rigid-ion Morse (force field) run on Sr₂ZrSnO₆ (I4/m, no. 87) (remark: doubtful) finished: ΔE (vs. Amm2 phase) = -12.61 meV/atom
DFT-r2SCAN run on CoFe (R3̄m, no. 166) (remark: doubtful: it includes the strain energy of another functional's geometry) finished: ΔE (vs. Amm2 phase) = 147.4 meV/atom
MACE-MPA-0 (machine-learned potential) run on Ba2BiTaO6 (R-3) finished: ΔE (vs. Amm2 phase) = -86.35 meV/atom
rSCAN run on Pb₂SSe (P4/mmm, no. 123) (remark: doubtful: it includes the strain energy of another functional's geometry) finished: ΔE (vs. Amm2 phase) = -37.03 meV/atom
PBE+U run on Sr₂ZrTiO₆ (P4mm, no. 99) (remark: doubtful: it includes the strain energy of another functional's geometry) finished: ΔE (vs. Amm2 phase) = -0.08 meV/atom
DFT-PBE run on CsNbO₃ (Pm3̄m, no. 221) finished: ΔE (vs. Amm2 phase) = 164.1 meV/atom
DFT-r2SCAN run on tetragonal BaTiO₃ (P4mm, no. 99) finished: ΔE (vs. Amm2 phase) = 1.19 meV/atom
DFT (LDA) run on K₂TaNbO₆ (Fm3̄m, no. 225) (remark: doubtful: it includes the strain energy of another functional's geometry) finished: ΔE (vs. Amm2 phase) = -1.58 meV/atom
SevenNet-0 (machine-learned potential) run on BaSrZr₂O₆ (P4/mmm, no. 123) finished: ΔE (vs. Amm2 phase) = 0.77 meV/atom
DFT-PBE run on cubic SrTiO₃ (Pm3̄m, no. 221) finished: ΔE (vs. Amm2 phase) = 1.84 meV/atom
GFN1-xTB (tight binding) run on SiSn (Fm3̄m, no. 225) finished: ΔE (vs. Amm2 phase) = 217.2 meV/atom